zinc-blende mercury telluride by PBE → formation energy -0.17 eV/atom [experiment: formation enthalpy -7.6 kcal/mol (298 K)]
monoclinic Ni$_4$O$_5$ [C2/m] by r2SCAN+U (remark: the magnetic order is undecided) → magnetic moment 0.00 μB/atom